Computed values

CN2NbTaTi (space group Pm, no. 6) (m/n superlattice, m = 1, n = 1) was studied in PET-OMAD-S (machine-learned potential), where its energy of formation equals -1.03 eV per atom.